Simulation summary

With r2SCAN-D4//ωB97X-D3(BJ), we obtain for the I⁻ + GaI⁺ ion-pair channel of gas-phase GaI2 under electron impact (remark: not checked against measurements) a 0 K thermochemical limit for the reaction of 7.33 eV.
With harmonic transition-state theory on RPBE//rev-vdW-DF2, we obtain for the reaction Co(Me-amd)2* + H* → Co(Me-amd)* + HMe-amd* on Co/Si-terminated CoSi(100) (HMe-amd: N,N'-dimethylacetamidine, Me-amd: N,N'-dimethylacetamidinate) (remark: the barrier may be too low, as DFT didn't follow the whole path; the barrier may be far too high, as the path may not begin at the reactant's lowest pose) a log10 of the site-normalized forward rate constant in s⁻¹ at unit coverages, 200 °C of -0.2, a log10 of the site-normalized forward rate constant in s⁻¹ at unit coverages, 300 °C of 2.1, a log10 of the site-normalized forward rate constant in s⁻¹ at unit coverages, 400 °C of 3.7 and a log10(k_rev/s⁻¹) at 300 °C, per site at unit coverages of 7.0.
With DFT (r2SCAN), we obtain for an O vacancy near the interface of the (001) face of monoclinic HfO2 on amorphous SiO2 (2.2 Å into the amorphous SiO2 from interface 1, total charge +1, reaction: among the atoms of Si-H-Si, a step that breaks Hf-O, Hf-O, Si-O, Si-O and Si-H and forms Si-Si and O-H) (remark: one path at one site in one model; a more direct path may be much lower; may include a change elsewhere in the stack; not checked against measurements) an activation energy of the forward reaction of 3.40 eV.
Calculations on CH3CHCHC on Si-terminated Mo3Si(110) with RPBE//rev-vdW-DF2 (remark: the same calculation in rev-vdW-DF2 missed its lab check) yield a reaction energy of formation from gaseous CH4 and gaseous H2 of 4.75 eV.
Calculations on Rh self-diffusion along the coincidence interface of Rh(111) with Si-terminated 3C-SiC(111) (near-coincidence 4:3 cell, rotated through 30°, SiC layer under 0.7% and 0.7% in-plane strain) with DFT-PBEsol (remark: the same calculation in r2SCAN missed its lab check; an idealized interface; metastable, as the host can rebuild around the defect; may depend on the cell's width) yield a rhodium self-interstitial migration barrier, [-101] direction of 1.35 eV and a rhodium self-interstitial migration barrier, [1-21] direction of 1.35 eV.
Calculations on the Sn–H complex (Sn_Si–H_i) in Si (charge -1, C3v symmetry, local vibrational mode: the 2nd highest of 2, a bend or wag of H across its bond to Si, 2-fold degenerate) with DFT (r2SCAN) yield a KE(defect H)/KE(mode) of 0.97.
With HSE06 on r2SCAN+rVV10 geometries, we obtain for an antipolar Pbca ZrO2 (100) slab in vacuum (6 cation layers) (indexing cell: 10.1 × 5.3 × 5.1 Å, surface substitution: O → 2 F, count on each face: 1 per 27 Å² cell) (remark: not checked against measurements; the k-mesh can miss a band edge) an ionization energy averaged over both surfaces of 9.80 eV, a χ (mean of both faces) of 4.28 eV and a calculated band gap (counting any surface states) of 5.52 eV.
With ωB97M-V//r2SCAN+rVV10, we obtain for SiHMe3 adsorbed on bare amorphous InGaZnO4 (associative (non-dissociative) adsorption at 0.86 nm⁻²) (remark: not checked against measurements; one small patch, and a learned potential made the glass; at best metastable, as a reacted form is lower in r2SCAN+rVV10) an adsorption energy (negative if bound) of -1.06 eV.